TiNbSe4 in Cmmm, orthorhombic was studied in PET-MAD-S 1.6 (machine-learned potential) (remark: without LO-TO splitting), where its highest phonon wavenumber at q = 0 (without LO–TO splitting) equals 296 cm^-1. Mo2Zr3HfSi4 in Amm2, orthorhombic ((001) plane strained biaxially by -2%) was studied in DFT (PBEsol) (remark: doubtful: the average over energy may be far from the value at the Fermi level itself, and can even change the other way), where its density of states within about 0.2 eV of the Fermi energy equals 0.335 states/eV per atom. Within DFT (r2SCAN), Cu2SiSe3 in Cc, monoclinic ((010) plane strained biaxially by -2.4%) is found to have an average volume per atom of 20.1 A^3/atom. Within MACE-MPA-0 (machine-learned potential), ordered Cu3Si0.5Ge0.5 in Pmm2, orthorhombic (-3% uniaxial deformation along [100], cell otherwise fixed) is found to have an E_strain of 7.481 meV/atom and a uniaxial stress σ (positive in tension) of -6.820 GPa. Within rev-vdW-DF2, Pt3MoS8 in C2/m, monoclinic (constrained to the MoPt3Se8 lattice) (remark: doubtful: the average over energy may be far from the value at the Fermi level itself, and can even change the other way) is found to have a density of states within about 0.4 eV of the Fermi energy of 0.380 states/eV per atom. InPS2Se2 in P1, triclinic was studied in DFT (r2SCAN), where its bulk modulus B equals 20 GPa. Within PET-OMAD-S (machine-learned potential), PtCs2TeO6 in P-3m1, trigonal is found to have a Voigt–Reuss–Hill shear modulus of 14.68 GPa, a polycrystalline Young's modulus (Hill) of 38.38 GPa, a second-order elastic constant C11 of 37.13 GPa, a second-order elastic constant C12 of 14.56 GPa, a second-order elastic constant C13 of 6.80 GPa and a second-order elastic constant C33 of 247.9 GPa. Within DFT (PBEsol), BiGaO2 in C2/m, monoclinic is found to have an average O-site bond length (4 nearest neighbors) of 2.144 angstrom. SnGa3La4 in Pmm2, orthorhombic was studied in PET-OMat-S (machine-learned potential), where its formation energy from the elements equals -0.65 eV atom⁻¹. Within r2SCAN-L, Cu3Mg in Pm-3m is found to have a calculated electronic band gap of 0.00 eV. Within OFR2, zeta′-SnAu5 ((11-20) plane strained biaxially by -1.5%) is found to have a calculated electronic band gap of 0.00 eV. In the lab, unstrained SnAu5 (R32) shows a band gap of 0 eV (a metal, no gap). Within DFT (PBEsol), Fe13Ge3 in Pm-3m (-1.5% uniaxial strain along [111]) is found to have an average volume per atom of 11.0 A^3/atom. Within MACE-MPA-0 (machine-learned potential), Cd4SnSiO8 in P2/m (remark: without LO-TO splitting) is found to have a highest phonon wavenumber at q = 0 (without LO–TO splitting) of 722 cm^-1. Within DFT (r2SCAN), Sc2YAs3 in I4/mmm, tetragonal is found to have a density of states within about 0.2 eV of the Fermi energy of 0.093 states/eV per atom, a Voigt–Reuss–Hill shear modulus of 57.97 GPa, a polycrystalline Young's modulus (Hill) of 142.2 GPa, a second-order elastic constant C11 of 159.7 GPa, a second-order elastic constant C12 of 67.12 GPa and a second-order elastic constant C13 of 32.11 GPa. RuPbSrBaO6 in F-43m, cubic was studied in DFT (PBEsol) (remark: not the ground state), where its calculated electronic band gap equals 0.00 eV. SnNiCu2 in P4/mmm, tetragonal (-3% uniaxial strain parallel to [110]) was studied in WC, where its calculated electronic band gap equals 0.00 eV.